When GeTiO2Te (I4mm) is calculated with MACE-MPA-0 (machine-learned potential) (remark: doubtful: it relaxed to a cell whose proportions differ from the given one's by over 8%), the volume is 17 Å³/atom. We ran r2SCAN meta-GGA on HgRuP2 (R3m) (at 3 GPa) and found that its lattice constant a is 3.802 Å, its lattice constant c is 19.27 Å, its density is 7.510 g/cm³, its mean distance to the nearest neighbour is 2.275 Å, its shortest distance from Hg to its first shell of neighbours is 2.484 Å and its longest distance from Hg to its first shell of neighbours is 2.541 Å. When Nb4CN3 (Pmm2) (+3.38% shear strain between [100] and [001]) is calculated with PET-MAD-S 1.6 (machine-learned potential), the energy relative to the unstrained cell is 6.487 meV/atom and the shear stress is 5.622 GPa. We ran PET-MAD-S 1.6 (machine-learned potential) on CdAs (P6_3mc) and found that its formation energy is 0.1 eV/atom.